First-principles data

With r2SCAN, we obtain for a free-standing 1.19 nm thick (101) film of tetragonal moly disilicide (space group I4/mmm) (12-atomic-layer slab, Si-terminated on both sides, unrelaxed spacing of 0.99 Å to the subsurface Mo layer, ordered H adlayer of 7.4 atoms/nm² on the top surface) (remark: not checked against measurements) a hydrogen adsorption energy ΔE<sub>ads</sub> per adatom (referenced to ½ H<sub>2</sub>, negative if favorable, without zero-point correction) of -0.59 eV.